Calculated properties

AlAs (space group F-43m) doped with Cd to 1.4×10²¹ cm⁻³ (6.25% substitution of Al), neutral dopants in a periodic supercell, undoped r2SCAN lattice parameters by DFT (r2SCAN) (remark: not checked against measurements) -> average relative change in lattice parameter for an unconstrained cell 0.411 %, Δa/a per unit doping concentration 3.01 Å³, calculated Eg(strained) − Eg(unstrained) for the dopant-induced lattice strain alone 0.019 eV
SiGe (F-43m) with Be on 6.25% of the Ge sites (1.5×10²¹ cm⁻³), ordered alloy, periodic array of neutral dopants, at the undoped r2SCAN lattice by DFT (r2SCAN) (remark: not checked against measurements) -> average relative change in lattice parameter for an unconstrained cell -0.457 %, Δa/a per unit doping concentration -3.12 Å³, calculated Eg(strained) − Eg(unstrained) for the dopant-induced lattice strain alone -0.021 eV
Mn-doped 2H-MoSe2 (P63/mmc) with 4.17% of Mo sites substituted (6.7×10²⁰ cm⁻³), bulk layered crystal, periodic array of neutral dopants, at the undoped r2SCAN+rVV10 lattice, site symmetry mm2 by r2SCAN+rVV10 (remark: not checked against measurements; another form is close in energy, and other methods may prefer it) -> average relative change in lattice parameter for an unconstrained cell -0.014 %, relative change in lattice parameter c on relaxing the cell -0.161 %, lattice strain perpendicular to the c axis upon cell relaxation 0.060 %, Δa/a per unit doping concentration -0.20 Å³, calculated Eg(strained) − Eg(unstrained) for the dopant-induced lattice strain alone -0.009 eV
cerium-doped Zn2SnO4 (P4122) (Ce on 3.12% of Zn sites, 7.7 × 10²⁰ Ce atoms per cm³), dopants neutral and periodically repeated, 4-fold coordinated by O, cell held at the undoped r2SCAN lattice by DFT (r2SCAN) (remark: not checked against measurements; the relaxation didn't fully converge) -> average relative change in lattice parameter for an unconstrained cell 0.535 %, relative change in lattice parameter c on relaxing the cell 0.547 %, lattice strain perpendicular to the c axis upon cell relaxation 0.529 %, Δa/a per unit doping concentration 6.93 Å³, calculated Eg(strained) − Eg(unstrained) for the dopant-induced lattice strain alone -0.067 eV
AlSb (F-43m) with Si on 1.56% of the Sb sites (2.7×10²⁰ cm⁻³), periodic array of neutral dopants, at the undoped r2SCAN+rVV10 lattice by DFT (r2SCAN) (remark: not checked against measurements) -> average relative change in lattice parameter for an unconstrained cell -0.126 %, Δa/a per unit doping concentration -4.69 Å³, calculated Eg(strained) − Eg(unstrained) for the dopant-induced lattice strain alone -0.005 eV
SrTiO3 in the cubic Pm-3m structure with 6.25% of the Ti atoms replaced by Sb (1.0×10²¹ cm⁻³), neutral dopants in a periodic supercell, undoped r2SCAN lattice parameters by DFT (r2SCAN) (remark: not checked against measurements; forms that distort the whole host were lower) -> average relative change in lattice parameter for an unconstrained cell 0.196 %, Δa/a per unit doping concentration 1.87 Å³, calculated Eg(strained) − Eg(unstrained) for the dopant-induced lattice strain alone -0.013 eV
P63mc phase of GaN incorporating 2.7×10²¹ Zr atoms per cm³ in place of 6.25% of its Ga atoms, neutral dopants in a periodic supercell, undoped r2SCAN lattice parameters by DFT (r2SCAN) (remark: not checked against measurements) -> average relative change in lattice parameter for an unconstrained cell 1.068 %, relative change in lattice parameter c on relaxing the cell 0.983 %, lattice strain perpendicular to the c axis upon cell relaxation 1.111 %, Δa/a per unit doping concentration 3.89 Å³, calculated Eg(strained) − Eg(unstrained) for the dopant-induced lattice strain alone -0.211 eV